Calculated properties

PBE+D2 gives a sheet of Al6Se5S (+2% biaxial strain in its plane) a CBM depth below vacuum of 3.89 eV.

GW (G0W0 from PBE) predicts that InGaAlN₃ [No. 156] has a calculated bandgap energy of 1.53 eV.

PBEsol predicts that YScN₂ [No. 123] (under uniaxial strain of -4.5% in the [100] direction, other dimensions fixed) has a mean nearest-neighbor separation of 2.292 angstrom, a distance from nitrogen to the closest atom in its first coordination shell of 2.292 angstrom and a d_max from N to its first coordination shell of 2.337 angstrom.

PBE predicts that a two-dimensional structure of ZrSnSe₂Te₂ (biaxial strain ε_∥ = -1.5%) has an electronic DOS in a window of about ±0.2 eV centered on the Fermi energy of 0.277 states/eV per atom, a strain energy per atom of 4.159 meV per atom and an average in-plane stress (tensile positive) of -0.988 N/m.